r2SCAN predicts that a neutral Sb vacancy (site 1 of 4) in Ga3Al2AsSb4 (Imm2) (50-atom cell) has a computed maximum bandgap in the neighbourhood of the Fermi energy of 0.659 eV and a computed energy gap between occupied and unoccupied states of 0.000 eV. PBEsol predicts that Mg₂SSe (P-4m2, #115) has an a-axis length of 4.099 Å and a c-axis lattice parameter of 5.784 Å.